With CCSD(T) with measured sublimation enthalpies, we obtain for the reaction 2 MoOF4(g) + 3 HCHO(g) → Mo(s) + MoO2F2(g) + 3 CO(g) + 6 HF(g) a reaction enthalpy ΔH at T = 298 K of -0.21 eV.
Calculations on the reaction Ru(CH3)Cp(CO)2(g) + 8 O2(g) → Ru(s) + 6 CO2(g) + 2 CO(g) + 4 H2O(g) with ωB97M-V with measured sublimation enthalpies (remark: this method missed its lab check) yield a reaction enthalpy ΔH at T = 298 K of -34.35 eV.
With ωB97M(2) with measured sublimation enthalpies, we obtain for the reaction 1/2 [RhCl(PF3)2]2(g) + 1/2 HCHO(g) → Rh(s) + 2 PF3(g) + 1/2 CO(g) + HCl(g) (remark: the same calculation in ωB97M-V missed its lab check) a reaction enthalpy ΔH at T = 298 K of 1.08 eV.
Calculations on the reaction Ir(acac)(CO)2(g) + 5/2 H2(g) → Ir(s) + 4 CO(g) + 3 CH4(g) (acac: acetylacetonate) with ωB97M(2) with measured sublimation enthalpies (remark: the same calculation in ωB97M-V missed its lab check) yield a reaction enthalpy ΔH at T = 298 K of 0.53 eV.